First-principles data

1. amorphous phase of In-Ga-Zn-O with 5:1:6 cation stoichiometry, metal with a share of the trapped electrons at interstitial H (charge -1; with two electrons trapped on metals): r²SCAN (remark: such values missed their lab check, which had only other elements; a learned potential made the glass; most sites may ionize in a larger cell; some sites aren't minima in HSE06; most sites include a lasting rearrangement of the glass; most sites are probably less stable than at charge +1) size of the quadrupole coupling C_Q of ¹¹⁵In (mean over the 6 sites where it's bonded to 5 O) 274 MHz
2. c-BN, carbon on the boron site complexed with carbon on the boron site, most stable configuration of each charge state: r²SCAN (remark: not checked against measurements) lowest principal value of the elastic dipole (positive if it expands the crystal) (charge +1, Fermi level at the valence band top) -7.6 eV, middle principal value of the elastic dipole (positive if it expands the crystal) (charge +1, Fermi level at the valence band top) -7.1 eV, highest principal value of the elastic dipole (positive if it expands the crystal) (charge +1, Fermi level at the valence band top) 15.0 eV
3. pristine p(2×2)-reconstructed Ge(100) with buckled dimers, surface Ge atom (bonded to 4 Ge, and to Zr of the adsorbate; 1.7 Å below the adsorbate-free surface's top heavy atom) beside the adsorbed product of the step Zr(NMe2)4 → Zr(NMe2)3* + NMe2*, adsorbed at an areal density of 0.78/nm²: r2SCAN ΔSCF on r2SCAN+rVV10 geometries (remark: its lab check passed, but had no case like this; a 3p hole stands in for the 3d one; the product may have lower forms) core-level Ge 3d5/2 binding energy (from the vacuum level of the adsorbate-free surface, calibrated to one measured line) 33.76 eV, core-level Ge 3d5/2 binding-energy shift (relative to the substrate's own line) -0.04 eV, initial-state part of the Ge 3d5/2 shift (relative to the substrate's own line) -0.06 eV, final-state (screening) part of the Ge 3d5/2 shift (relative to the substrate's own line) 0.02 eV
4. free-standing (100) slab of polar orthorhombic (Pca21) Hf0.5Zr0.5O2 with 6 cation layers, P along the c axis, layer-ordered Hf/Zr with one cation species per plane, (1×2) in-plane cell, bare surfaces, 1 Be on Hf sites and 1 O vacancy per 51 Å², dopants at the film centre: r2SCAN+rVV10 (remark: not checked against measurements; the doped film is only metastable) mean effective coordination number of Be 3.7, mean bond length of Be 1.659 Å, mean Bader charge of Be 1.74 e, shortest distance from Be to O vacancy 4.73 Å, mean change in the bond vectors far from the dopants 0.13 Å
5. V2AlC in P63/mmc, (0001) surface, MAX-phase structure, 26.2 Å slab, relaxed in the 1×1 cell, cut between atomic planes 2.15 Å apart, with V outermost on one side and Al on the other, on the side cut with V outermost, for the outermost V atom: r²SCAN (remark: r2SCAN probably overstates the clean faces' magnetism) outward displacement from the bulk site -0.04 Å, lateral displacement from the bulk site 0.00 Å, Bader charge 0.96 e, shortest V-C distance 1.974 Å, atomic magnetic moment 0.36 μB
6. Ti3SiC2 in P6_3/mmc, oxygen diffusing interstitially, stable site: O in place of C, C pushed out, fastest path inside the (001) plane, 1 bar partial pressure of both H2O and H2, dilute, no compound forming: PBEsol + harmonic transition-state theory on rescaled r2SCAN geometries and vibrations (remark: not checked against measurements; the lowest interstitial has a host atom off its site, which may take a high barrier to reach; reaching this path from the most stable site may cost more; beyond the dilute limit, so only a formal value) log10 of the permeability in atoms/(m s) (100 °C) 5.2, log10 of the permeability in atoms/(m s) (400 °C) 12.0, log10 of the permeability in atoms/(m s) (800 °C) 15.3
7. GaN, oxygen on the nitrogen site complexed with a vacancy on the nitrogen sublattice, charge +1, spin 1/2, about Cs symmetry, nucleus: Ga with 3 N at 1.94 to 1.98 Å, 2.91 Å from the atom with the most spin: HSE06 quadrupole coupling eQVzz/h of ⁶⁹Ga 33.6 MHz, field-gradient asymmetry η 0.23, net spin on the atom (in its Voronoi cell) 0.053 electrons, net s spin on the atom (in its PAW sphere) 0.002 electrons, net p spin on the atom (in its PAW sphere) 0.007 electrons, net d spin on the atom (in its PAW sphere) 0.010 electrons
8. NH2 on RuAl(110) with mixed Al/Ru termination, supercell area of 1.01 nm²: optB88-vdW//rev-vdW-DF2 (remark: not checked against measurements) mean formation energy per adsorbate (13.8 per nm², against NH3(g) and H2(g)) -0.14 eV
9. OH on Mo(321) with 3.0 preadsorbed (CH3)3CN per nm², supercell area of 1.67 nm²: optB88-vdW//rev-vdW-DF2 (remark: the same calculation in rev-vdW-DF2 missed its lab check on clean surfaces; the layer has a lower arrangement that the search missed; the search may have missed a lower arrangement of the layer; the clean surface's cell may differ in width) change in adsorption energy from the clean surface (positive if weaker) 0.15 eV
10. amorphous phase of In-Ga-Zn-O with 2:1:2 cation stoichiometry, O atom (bonded to 3 In and 1 Zn; 3.87 Å from the defect) at interstitial H (charge -1; as a hydroxyl; nearest metals Zn at 2.6 Å, In at 2.6 Å, In at 2.9 Å, In at 2.9 Å and In at 3.0 Å): HSE06 on r2SCAN geometries (remark: such values missed their lab check; a learned potential made the glass; it may ionize in a larger cell; metals trap two of the electrons, and in HSE06 such forms are almost never as stable as charge +1) quadrupole coupling C_Q of ¹⁷O 4.00 MHz
11. AlAs, tellurium on the arsenic site complexed with a vacancy on the arsenic sublattice, q = 0: r²SCAN (remark: leaves out electrons in basins with no nucleus) Bader charge of Al (one atom 1.8 Å from the defect's centre) 1.03 e, Bader charge of Al (mean over 2 atoms 2.8 Å from the defect's centre) 1.32 e, Bader charge of Al (mean over 2 atoms 3.4 Å from the defect's centre) 1.97 e, Bader charge of As (mean over 2 atoms 3.5 Å from the defect's centre) -1.99 e, Bader charge of As (mean over 2 atoms 3.6 Å from the defect's centre) -1.99 e, Bader charge of Al (one atom 3.8 Å from the defect's centre) 1.62 e
12. SiO2(101) (α-cristobalite, single SiOH: 4.9 nm⁻²), surface O atom (bonded to Si, and to Sb of the adsorbate; 0.4 Å below the adsorbate-free surface's top heavy atom) beside the adsorbed product of the step O-SbI2* + H2O → O-SbI(OH)* + HI (earlier: SbI3 binds at O-H and loses I as HI), adsorbed at an areal density of 0.61/nm²: r2SCAN on r2SCAN+rVV10 geometries (remark: the product may have lower forms) Bader charge of O (ground state) -1.46 e
13. ordered Ga0.875Al0.125As in F-43m, zinc on the aluminum site, chemically ordered alloy: r2SCAN with HSE06 band edges + a hydrogenic model with r2SCAN's band mass (remark: spin-orbit coupling matters here, and is left out; this method missed its lab check) transition level above valence band (0/-1) 0.04 eV, transition level below conduction band (0/-1) 1.45 eV
14. Nb atom inserted into amorphous Ti35Al15N50, relaxation started from the biggest holes in the network, averaged over sites: PBEsol on r2SCAN geometries (remark: not checked against measurements; a learned potential made the glass; an estimate, as the glass settled further at some sites) solution energy (against bulk Nb) -0.19 eV
15. ordered Ga0.5Al0.5Sb in P-4m2, interstitial boron atom, chemically ordered alloy, growth conditions giving the lowest formation energy, Δμ(B) = 0 eV with respect to elemental B: r2SCAN+rVV10 with HSE06 band edges (remark: a lower state may be missing; not checked against measurements) formation energy with Fermi level at valence band top (charge -1) 4.54 eV
16. MoH(O)2Br + AlH3 → MoH2(O)2 + AlH2Br (gas-phase ligand exchange): PBE0-D3(BJ)//ωB97X-D3(BJ) (remark: not checked against measurements) transition-state enthalpy at 298 K (relative to the separated reactants, singlet path, step 1 of 2) -99.8 kJ/mol
17. amorphous phase of In-Ga-Zn-O with 1:2:1 cation stoichiometry, In atom (bonded to 5 O; 3.64 Å from the defect) at an O vacancy holding two H (charge +2; as one H on metal and a hydroxyl; the missing O was bonded to 2 Ga and 1 Zn; nearest metals Ga at 1.6 Å, Zn at 2.7 Å, Ga at 2.8 Å, Ga at 2.8 Å and Ga at 3.1 Å): LAK on r2SCAN geometries (remark: such values missed their lab check, which had only other elements; a learned potential made the glass) quadrupole coupling C_Q of ¹¹⁵In 133 MHz
18. fluorinated bixbyite In2O3(111), with 3.4 bridging F per nm², Cl atom (bonded to In of the surface) of reacted HCl (split into Cl (on In) and H (on O)), coverage 0.56 per nm²: r2SCAN ΔSCF on r2SCAN+rVV10 geometries (remark: its lab check passed, but had no case like this; other products may be lower) core-level Cl 2p3/2 binding energy (from the vacuum level of the adsorbate-free surface, calibrated to one measured line) 203.92 eV
19. the aqueous conversion of [Ba(C4H4O6)(H2O)6] (distorted tricapped trigonal prismatic, singlet, ligand bound by 2 alcohol OH and 1 carboxyl O, protonated at coordinated alcohol O ×2) to [Ba(C4H4O6)(H2O)7] (bicapped square antiprismatic, singlet, ligand bound by 2 alcohol OH and 1 carboxyl O, protonated at coordinated alcohol O ×2), balanced by liquid water; ligand, in any protonation state: L-tartrate: ωB97M-V/SMD//B3LYP-D4 with no outer waters (remark: not checked against measurements) standard Gibbs energy change at 25 °C 19.0 kJ/mol
20. a bilayer of H-WSTe (S-W-Te from the bottom) sliding from AbA BcB to AbA CaC stacking, sites lettered from the bottom, anions in capitals: optB86b-vdW (remark: not checked against measurements; rough, as the gap is nearly or fully closed) change in the electrostatic potential step (vacuum above minus below) 102.7 mV, switchable 2D polarization (half the magnitude of the change in the vertical dipole per area) 0.454 pC/m
21. gaseous VO2, name: vanadium dioxide: G0W0@ωB97X-D3(BJ)//ωB97X-D3(BJ) (remark: not checked against measurements) binding energy of occupied level 1 (counted from the highest, with levels of like energy grouped) 9.1 eV, binding energy of occupied level 2 (counted from the highest, with levels of like energy grouped) 10.5 eV, binding energy of occupied level 3 (counted from the highest, with levels of like energy grouped) 11.4 eV, binding energy of occupied level 4 (counted from the highest, with levels of like energy grouped) 11.6 eV, binding energy of occupied level 5 (counted from the highest, with levels of like energy grouped) 11.8 eV, binding energy of occupied level 6 (counted from the highest, with levels of like energy grouped) 12.4 eV
22. Mn substituting for Sc at the coincidence interface of Al3Sc(111) with Ta-terminated WC-type TaN(0001), one solute atom per 0.87 nm², matched at 1:4 surface cells, rotated by 0°, TaN strained by -1.6% and -1.6%: r²SCAN (remark: not checked against measurements; an idealized interface, with no sites tried inside the TaN; the host has moments that may be an artifact; the conductor would break within itself first) free-surface segregation energy from a substitutional site in bulk Al3Sc (negative if bound) (solute on the Al3Sc fracture surface) -0.54 eV
23. OH⁻-induced splitting of the Si–Si linkage in SiH(SiH3)F-SiH3 (a molecular model of silicon) in water with N(CH3)4⁺ present, 3 additional explicit water molecules, 1 M preassociated etchant, associative pathway: ωB97M-V/SMD//B3LYP-D4 (remark: this method missed its lab check; no saddle was found, so a constrained structure stands in for it; in ωB97M-V/SMD it lies below a neighboring minimum, so is no barrier from that side) Gibbs energy of the first transition state relative to the separated reactants (Si-O forms and H transfer, 25 °C) 26.3 kJ/mol
24. a-GaZnO (Ga:Zn = 5:1), Ga atom (neighbours O at 1.84, 1.84 and 1.87 Å; nearest metal Ga at 2.69 Å; 3.18 Å from the defect) with the most spin in its sphere at an O vacancy holding one H (charge 0; as H on metal; the missing O was bonded to 3 Ga; nearest metals Ga at 1.5 Å, Ga at 2.9 Å, Ga at 3.1 Å, Ga at 3.2 Å and Ga at 3.3 Å): HSE06 on r2SCAN geometries (remark: not checked against measurements; a learned potential made the glass; this method's Ga and In couplings were 30 to 70% too small in two measured radicals; the isotropic part lacks core polarization; this form is never the stable one in HSE06) isotropic ⁶⁹Ga hyperfine coupling 1658 MHz, principal ⁶⁹Ga hyperfine value (smallest in size) 1584 MHz, principal ⁶⁹Ga hyperfine value (middle in size) 1589 MHz, principal ⁶⁹Ga hyperfine value (largest in size) 1801 MHz